Computed values

| Formula | Symmetry | Method | Remark | Mixing energy relative to HgIn2Se4 and HgGa2Se4 in the I-4 structure [meV per atom] |
|---|---|---|---|---|
| Hg2In3GaSe8 | C2 | GGA-PBE | doubtful: it includes the strain energy of another functional's geometry | 2.966 |